Calculated properties

## MoPt3Ni3 (space group P63/m), (0001) surface, 10.7 Å film
HSE06 results
density of states within about 0.2 eV of the Fermi energy: 0.589 states/eV per atom